{"formula": "TaRu₃Ca₂Ba₆O₁₈", "sg": "#8", "xc": "DFT (r2SCAN)", "E_hull [meV/atom]": 10, "atomization energy per atom [eV atom⁻¹]": 5.75, "mass per unit volume [g/cm3]": 6.21, "formation energy with SOC [eV atom⁻¹]": -2.609}
{"formula": "AgYBaS₃", "sg": "#12", "xc": "r2SCAN+rVV10", "centre of gravity of the occupied S 3p states with respect to the top of the valence band [eV]": -2.52}
{"formula": "Ta₅ScC₆", "sg": "#12", "xc": "DFT (r2SCAN)", "elastic stiffness constant C46 [GPa]": 37.5}
{"formula": "Ga₉PdSc₂", "sg": "#123", "xc": "DFT (r2SCAN)", "Ga 4p electron count per atom (filled states)": 2.0, "band center ε_4p − EF of occupied Ga states [eV]": -4.19}
{"formula": "EuAt₂·2H₂O", "sg": "#15", "xc": "DFT (r2SCAN)", "Eu 5d electron count per atom (filled states)": 0.8, "centre of gravity of the occupied Eu 5d states with respect to the top of the valence band [eV]": -4.44, "Eu 4f electron count per atom (filled states)": 7.0, "centre of gravity of the occupied Eu 4f states with respect to the top of the valence band [eV]": -0.07, "O 2p electron count per atom (filled states)": 4.9, "centre of gravity of the occupied O 2p states with respect to the top of the valence band [eV]": -8.24}
{"formula": "O3-FeLiO₂", "xc": "hybrid DFT (HSE06)", "theoretical Eg (direct) [eV]": 3.00}
{"formula": "C₆H₁₆CoN₁₀O₈", "sg": "#2", "xc": "r2SCAN+rVV10", "elastic stiffness constant C44 [GPa]": 15.3, "elastic stiffness constant C55 [GPa]": 22.4, "elastic stiffness constant C66 [GPa]": 13.1, "elastic stiffness constant C14 [GPa]": -3.7, "elastic stiffness constant C15 [GPa]": -12.1, "elastic stiffness constant C16 [GPa]": -4.5}
{"formula": "PbNiSc", "sg": "#189", "xc": "DFT (r2SCAN)", "C_abs/V of a small sphere in water (400–700 nm) [μm²/μm³]": 11, "C_abs/V of a small sphere in water (700–1350 nm) [μm²/μm³]": 3.6}